ScSb3Te6 [R-3m], Te 3d5/2 core level | HSE | BE relative to the VBM: 569.05 eV
Cl3CsV [P6_3/mmc] | r2SCAN+U+rVV10 | formation energy relative to the convex hull: 0.0 meV atom⁻¹ | mass density: 3.59 g/cc
olivine GeLiO4Sc | r²SCAN | averaged Li self-IFC: 41 N/m | averaged Sc self-IFC: 254 N/m | averaged Ge self-IFC: 594 N/m | averaged O self-IFC: 241 N/m
Cs3F3H12N4 [I-43d], conduction electrons | r2SCAN+SOC | Seebeck coefficient (1e+18 cm⁻³ doping, 900 K): -532 uV/K | Seebeck coefficient (1e+19 cm⁻³ doping, 900 K): -335 uV/K | Seebeck coefficient (1e+20 cm⁻³ doping, 900 K): -154 uV/K
K3VO3S [P21/m], holes | r2SCAN+SOC (remark: The holes are so heavy that they may hop rather than move in bands, which the calculation assumes) | Seebeck coefficient (1e+18 cm⁻³ doping, 900 K): 818 uV/K | Seebeck coefficient (1e+19 cm⁻³ doping, 900 K): 619 uV/K | Seebeck coefficient (1e+20 cm⁻³ doping, 900 K): 421 uV/K | Seebeck coefficient (1e+21 cm⁻³ doping, 900 K): 219 uV/K
Rh2SnV [I4/mmm] | r²SCAN | ω_max: 257 cm⁻¹ | DOS-weighted average phonon frequency ω_av: 161 cm⁻¹ | Debye temperature from the mean phonon frequency: 309 K | width of the largest phonon bandgap: 0 cm⁻¹ | zero-point energy (ZPE): 29.9 meV atom⁻¹ | specific heat at constant volume at 298 K: 0.252 J g⁻¹ K⁻¹
BaP10 [Cmc2_1] | r²SCAN | formation energy: -0.34 eV atom⁻¹
SnSe2 [I-42d], at 300 K | r2SCAN+rVV10 | frequency at 50% cumulative lattice thermal conductivity for 100 nm grains: 34 cm⁻¹ | frequency at 90% cumulative lattice thermal conductivity for 100 nm grains: 92 cm⁻¹